Calculated properties

With transition-state theory with Eckart tunneling on ωB97M-V//ωB97X-D3(BJ), we obtain for the gas-phase oxidative addition WCp2 + CH4 → WH(CH3)Cp2 (remark: this method missed its lab check on rates; needs a change of spin, so may be far slower; may be far slower at low pressure; a path in another spin may be far faster; strong spin-orbit coupling is left out) a log10 of the reaction probability per collision (100 °C, triplet path, high-pressure limit) of -27.1, a log10 of the reaction probability per collision (200 °C, triplet path, high-pressure limit) of -22.0, a log10 of the reaction probability per collision (300 °C, triplet path, high-pressure limit) of -18.6 and a log10 of the reaction probability per collision (400 °C, triplet path, high-pressure limit) of -16.2. With ωB97M-V/SMD//B3LYP-D4 with no outer waters, we obtain for the dication [Co(C$_6$H$_5$N$_3$)$_2$(H$_2$O)$_4$]²⁺ in water (octahedral, quartet, ligand bound by 2 ring N, protonated at ring N ×2; ligand, in any protonation state: benzotriazole) a lowest Wiberg bond order from Co to the ligand's ring N of 0.20, a highest Wiberg bond order from Co to the ligand's ring N of 0.21, a lowest Wiberg bond order from Co to water of 0.14 and a highest Wiberg bond order from Co to water of 0.16. With r2SCAN, we obtain for RuSi (Pm-3m) (under a constant hydrostatic pressure of 8 GPa, in tension along [111], other stresses relaxed, stress and strain counted from the hydrostatic state) a true tensile stress (at 1% tensile strain) of 2.48 GPa, a true tensile stress (at 2.5% tensile strain) of 6.19 GPa, a true tensile stress (at 5% tensile strain) of 11.8 GPa and a true tensile stress (at 7.5% tensile strain) of 16.3 GPa. Calculations on a Cr$_\text{i}$ center in GaAlSb$_2$ (P-4m2) (ordered phase of the alloy) with r2SCAN+rVV10 with HSE06 band edges (remark: a lower state may be missing; a further charge may be stable) yield a highest stable charge of 1 e and a lowest stable charge of 0.00 e.